DFT results

Zn$_{4}$S$_{2}$SeTe (R3m) by PET-MAD-S 1.6 (machine-learned potential) -> lowest optical phonon frequency at Γ (imaginary shown as negative) 43.84 cm⁻¹
PtIrW$_{2}$ (P4/mmm) by r2SCAN -> lowest optical phonon frequency at Γ (imaginary shown as negative) 89.35 cm⁻¹, ab-plane electron-phonon resistivity at 300 K 10.33 μΩ cm, e-ph resistivity at 300 K (I ∥ c) 20.58 μΩ cm, e-ph coupling constant 0.426, electron mean free path (EMFP) at 300 K 10.71 nm
TlCr$_{2}$ (I4/mmm) by PET-OMat-S (machine-learned potential) -> lowest optical phonon frequency at Γ (imaginary shown as negative) 95.36 cm⁻¹
Ga4Al3N7 (R3m), on the lattice of Sc4Al3N7 by PET-OMat-S (machine-learned potential) -> lowest optical phonon frequency at Γ (imaginary shown as negative) 53.80 cm⁻¹
eta-Sn$_{4}$Au (Ccce) by PET-OMAD-S (machine-learned potential) -> lowest optical phonon frequency at Γ (imaginary shown as negative) 33.67 cm⁻¹
GaTeS (Cmcm), under an applied pressure of 4.5 GPa by r2SCAN -> lowest optical phonon frequency at Γ (imaginary shown as negative) -134.2 cm⁻¹
BiCd$_{2}$SbO$_{6}$ (R$\bar{3}$) by r2SCAN -> lowest optical phonon frequency at Γ (imaginary shown as negative) 71.15 cm⁻¹
Co$_{3}$Ni$_{2}$Pt (P4/mmm) by r2SCAN -> lowest optical phonon frequency at Γ (imaginary shown as negative) 83.10 cm⁻¹
Rb$_{5}$Cs$_{3}$Se$_{4}$ (Pm), lattice parameters set to Cs$_{3}$Rb$_{5}$Te$_{4}$ values by PET-OMAD-S (machine-learned potential) -> lowest optical phonon frequency at Γ (imaginary shown as negative) 14.56 cm⁻¹
NbKO$_{3}$ (P4mm), uniaxial strain ε = -3% along [001] by PBEsol (remark: doubtful: two programs disagree under PBEsol) -> lowest optical phonon frequency at Γ (imaginary shown as negative) -193.4 cm⁻¹
Y2GeS (I-42d) by PBEsol -> lowest optical phonon frequency at Γ (imaginary shown as negative) 11.42 cm⁻¹
PtRbO$_{6}$I (P312), lattice parameters set to KPtO$_{6}$I values by r2SCAN -> lowest optical phonon frequency at Γ (imaginary shown as negative) 92.76 cm⁻¹, mean clamped-ion dielectric constant 3.852, isotropically averaged refractive index n(λ → ∞) 1.963, extraordinary minus ordinary refractive index -0.517
Al2NP (P3m1), -1% biaxial strain in the (0001) plane by r2SCAN -> lowest optical phonon frequency at Γ (imaginary shown as negative) 86.88 cm⁻¹
Co$_{2}$NbZr$_{2}$ (Immm), (001) biaxial strain, ε = +1.2% by r2SCAN -> lowest optical phonon frequency at Γ (imaginary shown as negative) 125.0 cm⁻¹
Mg$_{5}$Cd$_{2}$Se$_{7}$ (R3m) by r2SCAN -> lowest optical phonon frequency at Γ (imaginary shown as negative) 22.11 cm⁻¹
PdCo$_{2}$Mn (P4mm), under an applied pressure of 9 GPa by PET-OMat-S (machine-learned potential) -> lowest optical phonon frequency at Γ (imaginary shown as negative) 121.0 cm⁻¹
Ge$_{3}$Sb$_{4}$ (Fd$\bar{3}$m) by PBEsol -> lowest optical phonon frequency at Γ (imaginary shown as negative) -46.12 cm⁻¹
WF$_{5}$ (C2/c) by optB88-vdW -> lowest optical phonon frequency at Γ (imaginary shown as negative) 69.44 cm⁻¹
MoN2F4 (P-1) by rVV10 -> lowest optical phonon frequency at Γ (imaginary shown as negative) 28.13 cm⁻¹
VGaF6 (R-3) by HSE12s -> lowest optical phonon frequency at Γ (imaginary shown as negative) 94.19 cm⁻¹
B2 AlNi, uniaxial strain ε = +1% along [110] by EAM (force field) -> lowest optical phonon frequency at Γ (imaginary shown as negative) 317.7 cm⁻¹
In$_{2}$ZnZr (P4/mmm) by PET-OMat-S (machine-learned potential) -> lowest optical phonon frequency at Γ (imaginary shown as negative) 95.93 cm⁻¹
SiC (Imm2) by PBEsol -> lowest optical phonon frequency at Γ (imaginary shown as negative) 242.7 cm⁻¹, κ$_{l}$,avg (300 K) 199.9 W/(m K), mean phonon thermal conductivity κ$_{ph}$ at 300 K, excluding phonon-isotope scattering 216.7 W/(m K); vs expt.: SiC (4H, P63mc): thermal conductivity = 5 W/(cm K)
Mo$_{2}$TiSi$_{2}$C$_{5}$ (P3m1) by r2SCAN -> lowest optical phonon frequency at Γ (imaginary shown as negative) 67.11 cm⁻¹